r2SCAN+U predicts that CoUO$_4$ in Imma, orthorhombic has a calculated minimum direct energy gap of 1.79 eV.
r2SCAN+rVV10 gives Cu3Hg(OH)6Cl2 in R-3m a calculated minimum direct energy gap of 1.54 eV.